Computed values

At the DFT (r2SCAN) level, a (001) film of AuCu5 (thickness ≈ 13 Å, indexed as {111} in the underlying cubic cell, Mg substituted for the outermost Cu) shows a WF of 3.67 eV.
According to DFT-PBEsol, a (111) slab of Cu3Au-type Pt3Cd (slab thickness = 6.9 Å) has a WF of 5.13 eV.
At the DFT-PBEsol level, a sheet of TiZrNTe2 (remark: doubtful) shows a WF of 4.46 eV.
At the DFT (r2SCAN) level, a (10-10) slab of ZrOs2 (P63/mmc, #194) (slab thickness = 13.4 Å) shows a WF of 3.94 eV.